| Compound | Symmetry | Theory | Fermi-level DOS projected onto Ta 5d orbitals (per eV per Ta atom) | Fermi-level DOS projected onto W 5d orbitals (per eV per W atom) | Fermi-level DOS projected onto Fe 3d orbitals (per eV per Fe atom) |
|---|---|---|---|---|---|
| Ta6W5Fe | Immm | DFT (r2SCAN) | 0.33 | 0.51 | 0.65 |